Calculated properties

We ran DFT-PBEsol on AlGaIn4N6 (P3, trigonal) (+1.5% shear strain between [11-20] and [1-100]) and found that its calculated electronic band gap is 0.38 eV. When ZnPt2Sc (P4/mmm, tetragonal) is calculated with DFT-PBEsol, the electronic density of states near the Fermi level (within about 0.2 eV) is 0.277 states/eV per atom, the Voigt–Reuss–Hill shear modulus is 51.66 GPa, the isotropic Young's modulus in the Voigt–Reuss–Hill (VRH) scheme is 140.9 GPa, the single-crystal elastic constant C11 is 201.3 GPa, the single-crystal elastic constant C12 is 178.9 GPa and the single-crystal elastic constant C13 is 115.8 GPa.